Calculations on N at the coincidence interface of Rh(111) with Ta-terminated WC-type TaN(0001) (one solute atom per 1.00 nm², matched at 16:13 surface cells, rotated by 13.9°, TaN strained by 1.5% and 1.5%) with r2SCAN (remark: not checked against measurements; an idealized interface, with no sites tried inside the TaN; the host has moments that may be an artifact; the conductor would break within itself first) yield a free-surface segregation energy from an interstitial site in bulk Rh (negative if bound) (solute on the Rh fracture surface) of -2.24 eV. With r2SCAN, we obtain for oxygen impurity at the CSL Σ9 (114)[1-10] symmetric tilt boundary in fcc rhodium (one solute per 1.23 nm² of boundary area) (remark: not checked against measurements; the host has moments that may be an artifact; the fracture surfaces are metastable) a free-surface segregation energy from an interstitial site in bulk Rh (negative if bound) (solute at its most stable site on either fracture surface) of -3.34 eV. Calculations on H segregant at the O-terminated Rh(111)/SiO2(0001) coincidence interface (SiO2 as α-quartz) (one solute per 0.81 nm² of interface, lattice-matched at 13:4 surface cells with a 13.9° twist, mismatch strain of -1.5% and -1.5% taken up by SiO2) with r2SCAN (remark: not checked against measurements; an idealized interface, with no sites tried inside the SiO2; the host has moments that may be an artifact; the fracture surfaces are metastable; the bare oxygen-rich face may have a lower form) yield a free-surface segregation energy from an interstitial site in bulk Rh (negative if bound) (solute on the Rh fracture surface) of -0.84 eV. With r2SCAN, we obtain for H-segregated Rh(111)/TiN(001) coincidence interface (one solute per 1.00 nm² of interface, lattice-matched at 16:11 surface cells with a 4.3° twist, mismatch strain of 2.4% and -0.8% taken up by TiN) (remark: not checked against measurements; an idealized interface, with no sites tried inside the TiN; the host has moments that may be an artifact) a free-surface segregation energy from an interstitial site in bulk Rh (negative if bound) (solute on the Rh fracture surface) of -0.87 eV. Calculations on B at the coincidence interface of Rh(111) with N-terminated wurtzite AlN(000-1) (one solute atom per 0.75 nm², matched at 4:3 surface cells, rotated by 30°, AlN strained by -0.1% and -0.1%) with r2SCAN (remark: not checked against measurements; an idealized interface, with no sites tried inside the AlN; includes a transfer of charge that parted faces wouldn't have) yield a free-surface segregation energy from an interstitial site in bulk Rh (negative if bound) (solute on the AlN fracture surface) of -3.13 eV.